Calculated properties

[PET-OMat-S (machine-learned potential)] CoWP in Pnma, Hf substituting for W, 1 in 8: substitution energy E_sub = -1.9 eV